Simulation summary

| compound | space group | functional | remark | enthalpy of mixing ΔH_mix from the R-3m end members UO2Cl2 and US2Cl2 [meV/atom] |
|---|---|---|---|---|
| U2SO3Cl4 | No. 160 | MACE-MPA-0+D3(BJ) (machine-learned potential) | doubtful: the cell and its end members may not have kept one structure | 32.59 |